Computed values

* AgCuIn2Te4 (I-42m): N12 polycrystalline shear modulus in the Voigt-Reuss-Hill approximation 17.49 GPa, aggregate Young's modulus Y (VRH) 46.19 GPa, second-order elastic constant C11 57.71 GPa, second-order elastic constant C12 36.12 GPa, second-order elastic constant C13 35.57 GPa, second-order elastic constant C33 56.83 GPa
* MgO (Fm-3m), +0.75% uniaxial strain along [111]: rSCAN theoretical VBM–CBM gap 5.6 eV; vs lab value: unstrained MgO (rock-salt, Fm-3m): band gap 7.8 eV (approximate)